First-principles data

At the hybrid DFT (HSE06) level, PtHfS4 in P-3m1 shows a theoretical electronic band gap of 1.4 eV.